1. amorphous SiO2 with 4.1 OH per nm², band of the O-H stretch of OH bonded to Si (one mode per cell) at the reacting site before the step O-H* + SiMe3(OEt) → O-SiMe3* + EtOH, 1.5 nm² cell: r2SCAN+rVV10 (remark: such values missed their lab check in r2SCAN+rVV10; one small patch, and a learned potential made the glass) band position (harmonic approximation) 3831 cm⁻¹, anharmonic frequency (Morse estimate) 3645 cm⁻¹, harmonic wavenumber after deuteration (H → D) 2791 cm⁻¹
2. Si(111) with adsorbed H covering the rest of the surface, band of the rock of GeH3 bonded to Si (mixed with the motion of the slab's own bonds; 2 modes per cell) at the reacting site after the step GeH4(g) → GeH3* + H* (at two neighbouring top atoms (bare Si and bare Si)), 1.2 nm² per periodic cell: DFT-PBEsol (remark: the product may have lower forms; less sure, as it couples to atoms that were held) harmonic freq. (intensity-weighted avg.) 452 cm⁻¹
3. corundum (alumina), F_O-C_Al pair, charge 0, C1 symmetry, local vibrational mode: the highest of 2: RPBE at r2SCAN's lattice (remark: its lab check passed, but had no case like this) harmonic wavenumber ν̃ 949 cm⁻¹
4. β-Si3N4(0001) with 6.0 NH2 and 6.0 NH per nm², band of the symmetric N-H stretch of weakly hydrogen-bonded NH2 bonded to Si (4 modes per cell) at the reacting site before the step N-H* + SiMe3(NMe2) → N-SiMe2(NMe2)* + CH4, 1.5 nm² cell: rev-vdW-DF2 (remark: such values missed their lab check in r2SCAN+rVV10) harmonic freq. (intensity-weighted avg.) 3392 cm⁻¹
5. m-hafnium oxide, Zr_Hf-C_O pair, charge +4, at a 3-fold site of O, C1 symmetry, local vibrational mode: the highest of 3, mainly a stretch of O-C: RPBE at r2SCAN's lattice (remark: its lab check passed, but had no case like this) harmonic wavenumber ν̃ 1274 cm⁻¹